First-principles data

monoclinic GaTe (space group C2/m)
functional: r2SCANh
high-frequency dielectric constant ε∞: 7.41
lab value: electronic permittivity = 6.2

rock-salt KCl (space group Fm-3m), on the r2SCAN+rVV10 structure
functional: r²SCAN
high-frequency dielectric constant ε∞: 2.28
lab value: electronic permittivity = 2.17 (rock-salt, 300 K)

monoclinic Ca4PrO(BO3)3 (space group Cm, no. 8)
functional: HSE06
high-frequency dielectric constant ε∞: 2.90

chalcopyrite ZnSiAs2, r²SCAN-relaxed geometry
functional: HSE06
remark: on the structure from r²SCAN
high-frequency dielectric constant ε∞: 10.3
lab value: electronic permittivity = 10.475 (along c)